First-principles data

Compound	Space group	Case	Method	Remark	Result
La3Co2Ga3	#12	-	DFT (PBEsol)	-	heat of formation -0.50 eV/atom
TaVFe2P2	#31	-	PET-OMat-S (machine-learned potential)	-	heat of formation -0.81 eV/atom
Pd5Cu2Sb	#139	(100) face, film 10.1 angstroms in thickness	DFT (PBEsol)	-	work function Φ 4.79 eV
Mg5PdAl	P4/mmm	In substituting for Mg (14-fold site), 1 in 20	BEEF-vdW	doubtful: it includes the strain energy of another functional's geometry	energy of substitution 0.17 eV
Ti2GaGe3	#38	(010) face, film 10.9 angstroms in thickness	r2SCAN meta-GGA	-	density of states within about 0.2 eV of the Fermi energy 0.559 states/eV per atom
Li2Ba2ZrS5	#12	(010) face, film 8.0 angstroms in thickness	HSE06 hybrid DFT	-	ionization potential 5.49 eV
WMoTe4	#31	As_Te (site 1 of 4), x_As = 12.5%	r2SCAN+D3(BJ)	-	lattice parameter along the a axis 3.479 Å; cell length b 6.318 Å; cell length c 13.63 Å; average bond length at the dopant site (3 nearest neighbors) 2.642 Å; lattice volume change on a per-atom basis -3.854 %
CaZn2AlSi	Imm2	(100) surface, 12.0 Å film	HSE06 hybrid DFT	-	calculated energy gap 0.00 eV
Ga3Al3As4Sb2	#25	Al_i^{0}, 24-atom simulation cell, with respect to the elemental phases	r2SCAN+rVV10	doubtful: it includes the strain energy of another functional's geometry	defect formation energy 2.91 eV
ScTiCo2	#123	(110) face, film 6.3 angstroms in thickness	DFT (PBEsol)	doubtful	total magnetic moment per atom 0.00 μB per atom
NbTi2C3	P-3m1	(10-10) surface, 5.3 Å film	DFT (PBEsol)	-	density of states within about 0.2 eV of the Fermi energy 0.353 states/eV per atom
Na2LiCa6N3Te3	#12	-	HSE06 hybrid DFT	-	heat of formation -1.07 eV/atom
Mg6TeSe5	C2/m	-	HSE12	-	bulk modulus B0 63 GPa
V4InC2As	#187	-	DFT (PBEsol)	without LO-TO splitting	highest optical phonon frequency at Γ 680 cm^-1
In2PSb	#6	Al_In (site 4 of 6), on 1 of 12 sublattice sites	r2SCAN+rVV10	-	calculated energy separation between the highest filled and lowest empty states 0.164 eV
CaNi2In2	I4/mmm	(100) surface, 6.5 Å film	r2SCAN meta-GGA	-	surface energy σ 0.97 J/m^2